DFT results

η2-CuAl (C2/m, no. 12) was studied in r²SCAN + SOC (remark: not checked against measurements), where its resistivity–mean free path product ρλ, xx component along a, constant-λ approximation equals 14.8 ×10⁻¹⁶ Ω m², its ρ_yy λ along b in the constant-mean-free-path approximation equals 11.0 ×10⁻¹⁶ Ω m², its zz component of resistivity times mean free path, constant-mean-free-path approximation equals 12.0 ×10⁻¹⁶ Ω m², its (ρλ)_xz, constant mean free path equals 1.96 ×10⁻¹⁶ Ω m² and its direction-averaged ρ₀λ product (constant mean free path approximation) equals 12.3 ×10⁻¹⁶ Ω m².

MgNi3B2 (P6422) (r2SCAN structure) was studied in DFT-r2SCAN, where its ρλ along the a axis at constant λ equals 55.9 ×10⁻¹⁶ Ω m², its c-axis ρ₀λ figure of merit in the constant-mean-free-path approximation equals 27.5 ×10⁻¹⁶ Ω m² and its ρλ (constant λ, from direction-averaged σ) equals 41.6 ×10⁻¹⁶ Ω m².